Computed values

compound & space group & functional & electron mean free path λ (300 K) [nm] \\
\hline
rhombohedral HgNi3S2Sn & R-3m, no. 166 & phonons alone in PBEsol, at 300 K & 9.3 \\
tetragonal RuTa2W & P4/mmm, no. 123 & phonons alone in PBEsol, at 300 K & 16.6 \\
NaHgBi & F-43m & phonons alone in PBEsol, at 300 K & 24.7 \\
rock-salt ScSb & Fm-3m & phonons alone in PBEsol, at 300 K & 25.5 \\
orthorhombic Al2La5Th & Amm2, no. 38 & phonons alone in PBEsol, at 300 K & 0.8 \\
cubic Cu2LiSi & Fm-3m, no. 225 & phonons alone in PBEsol, at 300 K & 18.7 \\
tetragonal CaCuN & P4/mmm, no. 123 & phonons alone in PBEsol, at 300 K & 6.0 \\
Fe2P-type palladium silicide & - & phonons alone in PBEsol, at 300 K & 9.9 \\
spinel copper cobalt sulfide & - & phonons alone in PBEsol, at 300 K & 1.6 \\
rhombohedral AuRbZn2 & R-3m, no. 166 & phonons alone in PBEsol, at 300 K & 10.9 \\
hexagonal Ni3PPd3Si2 & P-62m, no. 189 & phonons alone in PBEsol, at 300 K & 17.8 \\
cubic Ba3Pb4Rh4 & I-43m, no. 217 & phonons alone in PBEsol, at 300 K & 4.6 \\